Calculated properties

| compound | space group | system | measured | theory | remark | electron affinity [eV] |
|---|---|---|---|---|---|---|
| wurtzite BP | - | (10-10) facet, outermost layer BP, subsurface BP, from the bulk band edges | - | r2SCAN | - | 3.71 |
| Ge4Te3Se | P2/c | (001) surface, ending in 2 Ge over Te3Se, from the bulk band edges | - | HSE06 | - | 3.72 |
| K(NH3)2NH2 | C2221, no. 20 | (110) facet, outermost layer H, subsurface H and NH3, from the bulk band edges | - | HSE06 | - | 0.67 |
| YSc3O6 | Ia-3, no. 206 | (110) facet, outermost layer ScO, subsurface O and Sc2O2, from the bulk band edges | - | r2SCAN | - | 1.66 |
| Cu2CdSnSeS3 | Cm | (20-1) surface, ending in CdSnS2 over Cu2SeS, from the bulk band edges | - | HSE06 | - | 4.57 |
| K2SnBr6 | P4/mnc, no. 128 | (100) facet, outermost layer a half-occupied layer of Br, subsurface a half-occupied layer of Br and K2SnBr2, from the bulk band edges | - | HSE06 | - | 5.00 |
| C8H11NO7 | P-1, no. 2 | (1-10) facet, outermost layer HO, subsurface O, from the bulk band edges | - | r2SCAN+rVV10 | - | 3.96 |
| CaCu2O3 | Pmmn, no. 59 | (001) facet, outermost layer Ca, subsurface O, from the bulk band edges | - | r2SCAN | The ionisation energy lies outside the usual range, so it may be wrong | 0.59 |
| stannite Ag2CdSnSe4 | - | (103) facet, outermost layer Se, subsurface Sn, from the bulk band edges | - | r2SCAN+rVV10 | - | 5.38 |
| RuSi2 | Cmce, no. 64 | (001) facet, outermost layer Ru, subsurface 2 Si, from the bulk band edges | - | HSE06 | - | 3.64 |
| α-YSF | - | (101) facet, outermost layer S, subsurface F, from the bulk band edges | - | HSE06 | - | 4.55 |
| Mg3PtO2(BO3)2 | C2/m, no. 12 | (111) facet, outermost layer O, subsurface a half-occupied layer of Mg2B2, 2 O, O and MgPt, from the bulk band edges | - | r2SCAN | - | 4.11 |
| Ge2TeSe | Pmc21, no. 26 | (100) facet, outermost layer GeSe, subsurface GeTe, from the bulk band edges | - | r2SCAN+rVV10 | - | 4.44 |
| InGa2AlO6 | C2/c | (001) surface, ending in O over 2 O, from the bulk band edges | - | r2SCAN | - | 4.65 |
| AgMgAlF6 | P-31c | (10-10) surface, ending in Mg (out of MgAl) over 2 F, 2 F, Al (out of MgAl) and 2 F, from the bulk band edges | - | HSE06 | - | 1.05 |
| MnNbF6 | P-1, no. 2 | (011) facet, outermost layer a half-occupied layer of F, subsurface 2 F and MnNb, from the bulk band edges | - | r2SCAN+U | - | 4.39 |
| BaSr2GaO4F | I4/mcm, no. 140 | (112) facet, outermost layer a half-occupied layer of Ba2Sr2O2, subsurface 2 O, from the bulk band edges | - | HSE06 | - | -1.79 |
| Sr5Ta4O15 | P-3c1, no. 165 | (10-10) facet, outermost layer O, subsurface Sr2TaO2, from the bulk band edges | - | r2SCAN | - | 2.06 |
| Cs2GeSe3 | C2/m, no. 12 | (20-1) facet, outermost layer Cs, subsurface Se, from the bulk band edges | - | r2SCAN+rVV10 | - | 1.42 |
| Cu2Ga2Te3S | C2, no. 5 | (20-1) facet, outermost layer Cu, subsurface S, from the bulk band edges | - | r2SCAN+rVV10 | - | 4.14 |
| SrTiO3 | Imma, no. 74 | (011) facet, outermost layer O (out of SrO2), subsurface Ti, from the bulk band edges | SrTiO3 (perovskite, Pm-3m): electron affinity = 4.1 eV | HSE06 | - | 4.76 |
| Na2UF6 | P-3 | (10-10) surface, ending in half a plane of Na over 2 F, from the bulk band edges | - | HSE06 | - | 2.24 |
| Sc2Se3 | Fddd, no. 70 | (010) facet, outermost layer Sc2Se3, subsurface Sc2Se3, from the bulk band edges | - | HSE06 | - | 4.26 |
| Ga3O3(PO4) | R3m, no. 160 | (11-20) facet, outermost layer GaO, subsurface O, from the bulk band edges | - | HSE06 | - | 3.86 |